one V atom on free-standing graphene with a single C vacancy, where it lands | r²SCAN+rVV10 | QTAIM charge of V 1.36 e | Hirshfeld atomic spin moment, V 1.08 Bohr magnetons | total spin magnetic moment 1 Bohr magnetons | shortest vanadium–carbon distance 1.86 Å
one V atom on free-standing monolayer 1H-MoS2 with O in place of one S of the upper face, where it lands from above | r²SCAN+rVV10 | QTAIM charge of V 1.25 e | Hirshfeld atomic spin moment, V 2.33 Bohr magnetons | total spin magnetic moment 3 Bohr magnetons | shortest vanadium–oxygen distance 1.79 Å | shortest vanadium–sulfur distance 2.39 Å | shortest vanadium–molybdenum distance 2.54 Å
V single atom on free-standing 1L h-BN with a four-atom vacancy cluster (one N plus three neighbours) terminated by 6 H, one per rim atom, at its landing site | r²SCAN+rVV10 | QTAIM charge of V 0.19 e | Hirshfeld atomic spin moment, V 4.46 Bohr magnetons | total spin magnetic moment 5 Bohr magnetons | shortest vanadium–nitrogen distance 2.27 Å